- a single Ga adatom on bare AlN(10-10): r2SCAN+rVV10 (remark: this method missed its lab check on metal adatoms) atomic adsorption energy with respect to the isolated atom (negative means binding) -2.382 eV
- amorphous InGaZnO_x (In/Ga/Zn molar ratio 2/1/2), O atom (neighbours Ga at 1.91 Å (which has 5 O), In at 2.13 Å (5 O), Zn at 2.17 Å (4 O), In at 2.30 Å (6 O)), pristine, quenched model 7, 1 eV broadening, energies calibrated against the measured ZnO peak: r2SCAN with a full core hole (remark: such values missed their lab check; a learned potential made the glass) rising-edge energy at 0.25 Mb in the O K-edge absorption spectrum 532.00 eV, normalized first moment of the O K-edge XAS spectrum over 528–548 eV 538.25 eV, oxygen K-edge absorption peak energy (1st of 2 peaks) 534.6 eV, position of the 2nd of 2 oxygen K-edge absorption peaks 538.4 eV
- IrCp(CO)2 adsorbed on Ir(211) precovered with 7.7 CO per nm², slab cell with a surface area of 1.82 nm²: rev-vdW-DF2 (remark: an adsorbate's ring lies on the surface, and has nearly left its metal; an adsorbed state may be short-lived) shortest Ir_ads–Ir_surf distance 2.61 angstrom, shortest interfacial C–Ir bond, adsorbate C to surface Ir 2.05 angstrom, longest C-C bond length in the adsorbate 1.51 angstrom, largest Ir-C bond length inside the adsorbate 2.32 angstrom, largest C-O bond length inside the adsorbate 1.18 angstrom
- gaseous Y(NH2)(OEt)2⁺, doublet, cation of: amidodiethoxoyttrium: ωB97X-D3(BJ) ZPVE 4.460 eV
- Sn replacing Ga near the interface of an amorphous HfO2 layer on amorphous InGa3Zn2O8, 1.2 Å from interface 1 on the amorphous InGa3Zn2O8 side: r²SCAN (remark: one site in one model; one charge is only metastable; the glass itself may hold the carrier; includes a wider rearrangement of the stack; the same calculation in HSE06 missed its lab check) 0/-1 CTL referenced to the VBM of amorphous InGa3Zn2O8 2.19 eV
- amorphous Ga-Zn oxide (Ga:Zn = 2:1), O atom (bonded to 2 Ga and 1 Zn; to 3 Ga without the defect; 2.49 Å from the defect) at interstitial H (charge -1; as a hydroxyl; nearest metals Zn at 2.3 Å, Ga at 2.4 Å, Zn at 2.9 Å, Ga at 2.9 Å and Ga at 3.1 Å): r²SCAN (remark: such values missed their lab check; a learned potential made the glass; metals trap two of the electrons; includes a lasting rearrangement of the glass; the sign means little, as η is near 1) nuclear quadrupole coupling constant C_Q of ¹⁷O -4.27 MHz, asymmetry parameter η of the electric field gradient tensor 0.95
- Si3N4/GaN (polar faces), Ga atom (bonded to 1 H at 1.76 Å and 4 N at 2.00 to 2.01 Å; bonded to the added H; 4.0 Å into the GaN from the interface at the N face (000-1) of GaN) at interstitial H (charge -1; 4.6 Å into the GaN from the interface at the N face (000-1) of GaN) in a stack: PBEsol ΔSCF on HSE06 geometries (remark: atoms' shifts narrowly missed their lab check; one small model of the interface) ΔE_B(Ga 2p) with respect to the mean E_B inside the GaN without the defect -0.67 eV, initial-state contribution to the Ga 2p core-level shift relative to the mean line position inside defect-free GaN -0.66 eV, final-state contribution to the Ga 2p binding-energy shift relative to the mean line inside defect-free GaN -0.01 eV
- HfO2 (polar orthorhombic, No. 29) doped with Sr and Ta on 6.25% and 12.5% of the cation sites respectively, zero stress, single Hf26Ta4Sr2O64 SQS cell, homogeneous polarization switching with polar and spacer layers interchanged: r2SCAN+rVV10 (remark: this method missed its lab check; real films switch at far lower fields) intrinsic switching field from the maximum slope of the energy path, forward 9.6 MV/cm, intrinsic E_c from the steepest slope of the path (backward) 9.0 MV/cm
- wurtzite AlN with 12.5% Be and 12.5% Sn on the cation sublattice, fully relaxed, one Al36Be6Sn6N48 SQS, uniform switching through the layered hexagonal (P6_3/mmc) structure: PBEsol (remark: not checked against measurements) ferroelectric switching barrier 247.2 meV per formula unit, ΔE(reversed − initial), same dopant site occupancy -2.3 meV per formula unit, switched charge density along c divided by two (P_s) 132.6 μC/cm2
- outward migration of oxygen at the Co/Si-terminated (100) surface of CoSi, weakest-bound of 4 O adatoms per supercell (5.1 atoms/nm²), from its preferred site 2.15 to 4.3 Å below the surface to its preferred subsurface site in the top 2.15 Å, others still adsorbed: BEEF-vdW on rescaled rev-vdW-DF2 geometries (remark: not checked against measurements; magnetic, but relaxed without spin; not the effective barrier, as the route passes a lower minimum that would trap the atom) E_TS − E_IS without zero-point energy 0.82 eV
- wurtzite AlN with 8.33% Mg and 8.33% Hf on the cation sublattice, (0001) epitaxial film, -2% biaxial strain, alloy modeled by one Al40Mg4Hf4N48 SQS, polarization reversal of 48 formula units along the lowest path found without constraints: r²SCAN (remark: not checked against measurements) ferroelectric switching barrier 89.8 meV per formula unit
- ZrO2 (polar orthorhombic, No. 29) doped with La and Ta on 6.25% and 6.25% of the cation sites respectively, (001) film with ε_xx = ε_yy = +2% in the film plane, one Zr28La2Ta2O64 SQS supercell, homogeneous reversal via space group Pbcm, O atoms traversing the cation planes: r²SCAN (remark: not checked against measurements) ferroelectric switching barrier 157.9 meV per formula unit, ΔE(reversed − initial), same dopant site occupancy -1.3 meV per formula unit, switched charge density along c divided by two (P_s) 76.4 μC/cm2